[DD-r²SCANH with spin-orbit coupling] Cs₂CdO₂ (I4/mmm, No. 139): smallest vertical gap relative to the band gap E_g, both from DD-r2SCANH = 0.04 eV
[DD-r²SCANH with spin-orbit coupling] CuXeI (P4/nmm, No. 129): smallest vertical gap relative to the band gap E_g, both from DD-r2SCANH = 0.00 eV
[DD-r²SCANH] B₂S₂O₉ (C2, No. 5): smallest vertical gap relative to the band gap E_g, both from DD-r2SCANH = 0.31 eV
[DD-r²SCANH with spin-orbit coupling] In(HCO₂)₂(OH) (I4̄2d, No. 122): smallest vertical gap relative to the band gap E_g, both from DD-r2SCANH = 0.06 eV
[DD-r²SCANH with spin-orbit coupling] Cs₂HgO₂ (I4/mmm, No. 139): smallest vertical gap relative to the band gap E_g, both from DD-r2SCANH = 0.09 eV
[DD-r²SCANH with spin-orbit coupling] SrBiO2I (Cmmm): smallest vertical gap relative to the band gap E_g, both from DD-r2SCANH = 0.24 eV
[DD-r²SCANH with spin-orbit coupling] CuBeGaCl₆ (Cc, No. 9): smallest vertical gap relative to the band gap E_g, both from DD-r2SCANH = 0.00 eV
[DD-r²SCANH with spin-orbit coupling] orthorhombic lead monoxide: smallest vertical gap relative to the band gap E_g, both from DD-r2SCANH = 0.19 eV
[DD-r²SCANH with spin-orbit coupling] La₃AsS₃ (R3c, No. 161): smallest vertical gap relative to the band gap E_g, both from DD-r2SCANH = 0.00 eV
[DD-r²SCANH] monoclinic scandium oxide fluoride: smallest vertical gap relative to the band gap E_g, both from DD-r2SCANH = 0.14 eV
[DD-r²SCANH with spin-orbit coupling] CaAl₂ThO₆ (R32, No. 155): smallest vertical gap relative to the band gap E_g, both from DD-r2SCANH = 0.00 eV
[DD-r²SCANH with spin-orbit coupling] rock-salt barium monoselenide: smallest vertical gap relative to the band gap E_g, both from DD-r2SCANH = 0.22 eV
[DD-r²SCANH with spin-orbit coupling] Cs₂GeI₄ (I4/mmm, No. 139): smallest vertical gap relative to the band gap E_g, both from DD-r2SCANH = 0.00 eV
[DD-r²SCANH with spin-orbit coupling] TlF (Pbcm): smallest vertical gap relative to the band gap E_g, both from DD-r2SCANH = 0.30 eV
[DD-r²SCANH] carbon dioxide-I: smallest vertical gap relative to the band gap E_g, both from DD-r2SCANH = 0.00 eV
[DD-r²SCANH with spin-orbit coupling] wolframite-type gallium orthotantalate (P2/c, No. 13): smallest vertical gap relative to the band gap E_g, both from DD-r2SCANH = 0.20 eV
[DD-r²SCANH] SiBS₃ (P3̄, No. 147): smallest vertical gap relative to the band gap E_g, both from DD-r2SCANH = 0.44 eV
[DD-r²SCANH] brucite magnesium dihydroxide (P3̄m1, No. 164): smallest vertical gap relative to the band gap E_g, both from DD-r2SCANH = 0.00 eV
[DD-r²SCANH with spin-orbit coupling] SnOBr₂ (C2/m, No. 12): smallest vertical gap relative to the band gap E_g, both from DD-r2SCANH = 0.06 eV
[DD-r²SCANH with spin-orbit coupling] As₂O₃ (diarsenic trioxide) (I4̄3d, No. 220): smallest vertical gap relative to the band gap E_g, both from DD-r2SCANH = 0.00 eV
[DD-r²SCANH with spin-orbit coupling] M'-type yttrium orthotantalate: smallest vertical gap relative to the band gap E_g, both from DD-r2SCANH = 0.42 eV
[DD-r²SCANH with spin-orbit coupling] K₂CuVSe₄ (Fddd, No. 70): smallest vertical gap relative to the band gap E_g, both from DD-r2SCANH = 0.18 eV
[DD-r²SCANH with spin-orbit coupling] CuKrAt (P4/nmm, No. 129): smallest vertical gap relative to the band gap E_g, both from DD-r2SCANH = 0.00 eV
[DD-r²SCANH with spin-orbit coupling] TaOI2 (C2/m): smallest vertical gap relative to the band gap E_g, both from DD-r2SCANH = 0.15 eV